Calculated properties

Q: What does scalar-relativistic r2SCAN give for an isolated pair of neutral Mn and Cs atoms (lowest electronic state found, the interaction energy over the bare nuclei's repulsion) (remark: not checked against measurements)?
A: The screening function (1.3 Å apart) is 0.00308, the screening function (1.4 Å apart) is 0.00223, the screening function (1.5 Å apart) is 0.00161, the screening function (1.6 Å apart) is 0.00116, the screening function (1.8 Å apart) is 0.000640 and the screening function (2 Å apart) is 0.000356.

Task: estimate the scalar-relativistic r2SCAN result for a pair of neutral Ga and Re atoms in vacuum (lowest-energy electronic solution found, interaction potential in units of the bare nucleus–nucleus Coulomb energy) (remark: not checked against measurements; lacks spin-orbit coupling, which matters here).
Answer: screening function (1 Å apart) 0.00511, screening function (1.1 Å apart) 0.00354, screening function (1.2 Å apart) 0.00246, screening function (1.3 Å apart) 0.00171, screening function (1.4 Å apart) 0.00118 and screening function (1.5 Å apart) 0.000778

Q: What does scalar-relativistic r2SCAN give for a pair of neutral As and Os atoms in vacuum (lowest-energy electronic solution found, interaction potential in units of the bare nucleus–nucleus Coulomb energy) (remark: not checked against measurements)?
A: The screening function (0.8 Å apart) is 0.0112 and the screening function (0.9 Å apart) is 0.00769.

Q: What does scalar-relativistic r2SCAN give for a pair of neutral Se and Ag atoms in vacuum (lowest-energy electronic solution found, interaction potential in units of the bare nucleus–nucleus Coulomb energy) (remark: not checked against measurements)?
A: The screening function (1.3 Å apart) is 0.00241, the screening function (1.4 Å apart) is 0.00161, the screening function (1.5 Å apart) is 0.00104, the screening function (1.6 Å apart) is 0.000643, the screening function (1.8 Å apart) is 0.000154 and the screening function (2 Å apart) is -8.76e-05.

Q: What does scalar-relativistic r2SCAN give for a system of two uncharged Al atoms in free space (lowest-energy electronic solution found, interaction potential in units of the bare nucleus–nucleus Coulomb energy) (remark: not checked against measurements)?
A: The screening function (0.1 Å apart) is 0.513, the screening function (0.125 Å apart) is 0.450, the screening function (0.15 Å apart) is 0.399, the screening function (0.2 Å apart) is 0.315, the screening function (0.25 Å apart) is 0.248 and the screening function (0.3 Å apart) is 0.198.

Task: estimate the scalar-relativistic r2SCAN result for a pair of neutral Li and W atoms in vacuum (lowest-energy electronic solution found, interaction potential in units of the bare nucleus–nucleus Coulomb energy) (remark: not checked against measurements; lacks spin-orbit coupling, which matters here).
Answer: screening function (2.2 Å apart) -0.000504

Q: What does scalar-relativistic r2SCAN give for a pair of neutral Be and Pb atoms in vacuum (lowest-energy electronic solution found, interaction potential in units of the bare nucleus–nucleus Coulomb energy) (remark: not checked against measurements)?
A: The screening function (0.15 Å apart) is 0.299, the screening function (0.2 Å apart) is 0.222, the screening function (0.25 Å apart) is 0.173, the screening function (0.3 Å apart) is 0.137, the screening function (0.35 Å apart) is 0.110 and the screening function (0.4 Å apart) is 0.0884.

Q: What does scalar-relativistic r2SCAN give for a pair of neutral Os and Pt atoms in vacuum (lowest-energy electronic solution found, interaction potential in units of the bare nucleus–nucleus Coulomb energy) (remark: not checked against measurements)?
A: The screening function (0.45 Å apart) is 0.0410, the screening function (0.5 Å apart) is 0.0318, the screening function (0.6 Å apart) is 0.0195, the screening function (0.7 Å apart) is 0.0125, the screening function (0.8 Å apart) is 0.00820 and the screening function (0.9 Å apart) is 0.00544.

Q: What does scalar-relativistic r2SCAN give for a pair of neutral V and As atoms in vacuum (lowest-energy electronic solution found, interaction potential in units of the bare nucleus–nucleus Coulomb energy) (remark: not checked against measurements)?
A: The screening function (0.6 Å apart) is 0.0382, the screening function (0.7 Å apart) is 0.0268 and the screening function (0.8 Å apart) is 0.0193.

Q: What does scalar-relativistic r2SCAN give for a pair of neutral Mo and Au atoms in vacuum (lowest-energy electronic solution found, interaction potential in units of the bare nucleus–nucleus Coulomb energy) (remark: not checked against measurements)?
A: The screening function (0.35 Å apart) is 0.0810, the screening function (0.4 Å apart) is 0.0636, the screening function (0.45 Å apart) is 0.0498, the screening function (0.5 Å apart) is 0.0394, the screening function (0.6 Å apart) is 0.0258 and the screening function (0.7 Å apart) is 0.0175.

Task: estimate the scalar-relativistic r2SCAN result for an isolated pair of neutral Na and La atoms (lowest electronic state found, the interaction energy over the bare nuclei's repulsion) (remark: not checked against measurements; r2SCAN's free La atom has a configuration that isn't the lowest in CCSD(T)).
Answer: screening function (1.5 Å apart) 0.00329, screening function (1.6 Å apart) 0.00252, screening function (1.8 Å apart) 0.00141, screening function (2 Å apart) 0.000767, screening function (2.2 Å apart) 0.000402 and screening function (2.4 Å apart) 0.000181

Task: estimate the scalar-relativistic r2SCAN result for an isolated pair of neutral Ca and Ag atoms (lowest electronic state found, the interaction energy over the bare nuclei's repulsion) (remark: not checked against measurements).
Answer: screening function (0.25 Å apart) 0.180, screening function (0.3 Å apart) 0.144, screening function (0.35 Å apart) 0.113, screening function (0.4 Å apart) 0.0905, screening function (0.45 Å apart) 0.0736 and screening function (0.5 Å apart) 0.0607